Calculated properties

harmonic transition-state theory on RPBE//rev-vdW-DF2 gives HCOOH* → HCOO* + H* on Mo(110) precovered with 1.7 C6H6/nm² (slab cell with a surface area of 1.75 nm²) (remark: any barrier to entering the layer is left out) a log10 of the reactive sticking probability at 300 °C, assuming no blocking by the layer of -3.4.
harmonic transition-state theory on RPBE//rev-vdW-DF2 gives the reaction Ru(acac)3* → Ru(acac)2* + acac* on Ru(10-15) precovered with 4.1 CH3 per nm² (1.69 nm² cell, acac: acetylacetonate) (remark: any barrier to entering the layer is left out; may be too fast, as any rise to the separated fragments isn't counted) a log10 of the reactive sticking probability at 300 °C, assuming no blocking by the layer of -35.0.